First-principles data

Formula & Symmetry & Theory & Remark & ΔH_mix relative to Ti3Pd5 (P4/mmm) and Zr3Pd5 (P4/mmm) [meV/atom] \\
\hline
intermetallic Zr2TiPd5 & #139 & r2SCAN & doubtful: the cell and its end members may not have kept one structure & 5.593 \\